Calculated properties

Task: estimate the DFT (r2SCAN) result for Ar at the Σ7 [$\bar{1}$11] symmetric tilt boundary with a (321) boundary plane in bcc Mo (most energetically favourable interstice, solute density of one atom per 0.93 nm²) (remark: this method missed its lab check).
Answer: E$_{seg}$ vs. substitutional solute in bulk Mo (E$_{seg}$ < 0: segregation favored) -1.03 eV

Task: estimate the DFT (PBEsol) result for zirconium segregated at the Mo(110)∥TiN(001) coincidence interface (1 solute per 0.84 nm², 12:10 surface unit cell match, twist angle 26.2°, TiN strain -1.9% and -4.1%) (remark: not checked against measurements; an idealized interface, with no sites tried inside the TiN).
Answer: lowest segregation energy, referenced to a substitutional site in bulk Mo (negative values favour segregation) -0.82 eV

Task: estimate the DFT (PBEsol) result for Mn at the Mo(110)/TaN(0001) coincidence interface with N-terminated WC-type TaN (1 solute per 1.05 nm², 15:14 surface unit cell match, twist angle 0.4°, TaN strain 1.4% and -0.7%) (remark: not checked against measurements; an idealized interface, with no sites tried inside the TaN).
Answer: lowest segregation energy, referenced to a substitutional site in bulk Mo (negative values favour segregation) -0.02 eV

Q: What does DFT (r2SCAN) give for antimony at the coincidence-lattice interface of molybdenum (110) with the (0001) face of β-phase Si$_3$N$_4$ (on the most open Mo position, 1 solute per 1.05 nm², 15:2 surface-cell ratio, 19.5° in-plane rotation, Si$_3$N$_4$ under 3.6% and 1.5% strain) (remark: not checked against measurements; an idealized interface, with no sites tried inside the Si3N4)?
A: The E$_{seg}$ vs. substitutional solute in bulk Mo (E$_{seg}$ < 0: segregation favored) is -1.45 eV.